DFT results

| Crystal | System | Theory | Remark | Smallest-magnitude principal value of the ²⁹Si hyperfine tensor [MHz] | Intermediate-magnitude principal value of the ²⁹Si hyperfine tensor [MHz] | ²⁹Si HF tensor principal value Aii (largest in magnitude) [MHz] |
|---|---|---|---|---|---|---|
| Si (silicon) | interstitial fluorine atom next to a substitutional gold dopant, charge 0, spin 1, about Cs symmetry, nucleus: Si with 4 Si at 2.35 to 2.37 Å, 3.83 Å from the atom with the most spin, mean of 2 alike | hybrid DFT (HSE06) | the ground state is unsure; the isotropic part lacks core polarization | -10.3 | -10.5 | -11.3 |